At the ωB97X-D3(BJ) level, gaseous ClNO2⁻ (doublet, much stretched, anion of: nitryl chloride) shows a Hirshfeld charge on the N atom of 0.13 e, a Hirshfeld charge on each O atom of -0.22 e, a Hirshfeld charge on the Cl atom of -0.69 e, a Hirshfeld spin population on the N atom of 0.39, a Hirshfeld spin population on each O atom of 0.18 and a Hirshfeld spin population on the Cl atom of 0.24.